Compound & Space group & Theory & B$_0$ [GPa] \\
\hline
Sc$_4$Ir$_2$Pt & R$\bar{3}$m, No. 166 & MACE-MPA-0 (machine-learned potential) & 124 \\
BaCa$_2$SeO$_6$ & R$\bar{3}$, No. 148 & MACE-MPA-0+D3(BJ) (machine-learned potential) & 94 \\
TiV$_2$Mo & F$\bar{4}$3m, No. 216 & PET-OMat-S (machine-learned potential) & 160 \\
Y3AgAl3Si2 & P-62m & HSE & 90 \\